crystal & space group & functional & result \\
\hline
ZrNb2Ru3 & P4/mmm & r²SCAN & perceptual lightness L* 78; CIELAB a* (+ red, − green) 1; CIELAB yellow-blue coordinate b* -6; C* (CIELAB color) 6 \\
monoclinic TlCeS$_{2}$Cl & P2$_{1}$/m & r2SCAN+rVV10 & energy above hull (E$_{hull}$) 107 meV/atom; atomisation energy per atom 4.46 eV atom⁻¹; theoretical density 5.06 g/cm³; formation energy per atom including spin-orbit coupling -1.599 eV atom⁻¹ \\
orthorhombic C$_{6}$H$_{4}$F$_{2}$O & P2$_{1}$2$_{1}$2$_{1}$ & r2SCAN+SOC & energy separation of the spin-split valence bands 0.00 meV; SOC-induced conduction-band spin splitting 0.00 meV \\
orthorhombic NiSnSe$_{4}$ & Imma & r²SCAN & avg. Bader charge (Ni) 0.56 e; avg. Bader charge (Sn) 1.35 e; avg. Bader charge (Se) -0.48 e \\
triclinic C$_{16}$H$_{18}$N$_{4}$O$_{4}$ & P$\bar{1}$ & r2SCAN+rVV10 & effective electron mass at 7° to the a direction 1.3 m₀; electron effective mass at 13° from the normal to the ac plane 5.5 m₀ \\
cubic NaMn$_{7}$O$_{12}$ & - & r2SCAN+U & DOS(E$_{F}$) 0.19 per eV per atom \\
GdTmCl6 & C2 & r2SCAN+rVV10 & μ_Gd (excl. Tm 4f moments) 6.95 μB \\
Na2MnAlS4 & I-4 & r2SCAN shifted to the HSE06 gap & RI (long-wavelength limit) 2.32; optical permittivity ε$_{opt}$ 5.40; n at 589 nm 2.32; double refraction at long wavelengths 0.250; refractive-index anisotropy at 589 nm 0.702; direct-transition absorption onset at α = 1 × 10⁴ cm⁻¹ 1.85 eV \\